Computed values

- CoPd2 [Immm], under biaxial strain of +2.25% in the (001) plane: GGA-PBEsol magnetic moment 0.88 μB/atom
- LiFeI4 [P2/m]: HSE06 magnetic moment 0.83 μB/atom
- PtMn [P4/mmm], +2.25% uniaxial strain along [100]: GGA-PBEsol magnetic moment 0.00 μB/atom
- Ni3Cd [I4/mmm], spins ferromagnetic: BEEF-vdW magnetic moment 0.22 μB/atom
- L21 NbCo2Al, at a pressure of 4 GPa: HSE06 magnetic moment 0.50 μB/atom [lab value: NbCo2Al (Fm-3m) at ambient pressure: saturation moment per atom = 0.338 μB (at 4.2 or 5 K)]
- Ti2Co3Ni2Al3 [P4mm], at 8 GPa: WC magnetic moment 0.00 μB/atom
- Pr2Hf2O5S2 [I4/mmm], with the lattice vectors of Pr2Ti2O5S2: GGA-PBEsol magnetic moment 0.36 μB/atom
- V2IrNi2Si4 [P3m1]: SCAN+rVV10 magnetic moment 0.20 μB/atom
- ZrMn6GaSi5 [P-6m2]: HSE12s magnetic moment 1.77 μB/atom
- Co4Ru3Al [Cm]: GGA-PBEsol magnetic moment 0.58 μB/atom
- Ba2UCuO6 [I4/m]: PBEsol+U magnetic moment 0.10 μB/atom
- Sc5Co4Sb [P4/mmm]: GGA-PBEsol magnetic moment 0.04 μB/atom